Computed values

[PET-OMat-S (machine-learned potential)] eta-Hf3N2: lowest q = 0 optical phonon frequency ν_opt (minus sign if imaginary) = 87.48 cm-1
[PBEsol] HfMnPtRh (F-43m, No. 216) (remark: without LO-TO splitting): highest-frequency Γ mode without LO–TO splitting = 193 cm-1
[r2SCAN] Y3Zn2Ga (C2/m, No. 12): volume per atom = 22.7 A^3/atom
[PBEsol] Rb2PdS2 (Immm, No. 71): incompressibility = 36 GPa
[r2SCAN] ordered In0.5Ga0.25Al0.25As (P-4m2, No. 115): volume per atom = 25.5 A^3/atom
[r2SCAN] Zn2PS4 (I-42m, No. 121): computed electronic band gap = 0.00 eV
[MACE-MPA-0 (machine-learned potential)] TiRhAl2 (I4/mmm, No. 139), under 4.5 GPa pressure (remark: doubtful): volume per atom = 14.4 A^3/atom
[HISS] VCr3Se3S3 (P1, No. 1) (remark: not the ground state): computed electronic band gap = 1.08 eV